[r2SCAN+rVV10] clean surface of InGaZnO4 in the amorphous phase, C atom (in C2H8NSi; bonded to 3 H and N; C-N 1.50 Å) of reacted SiH3(NMe2) (split into C2H8NSi (on O and Zn) and H (on Ga)), surface coverage 0.86 nm⁻² (remark: one small patch, and a learned potential made the glass; other products may be lower): shortest bond length C-H = 1.09 Å, longest bond length C-H = 1.10 Å, height above the adsorbate-free surface's top heavy atom = 1.1 Å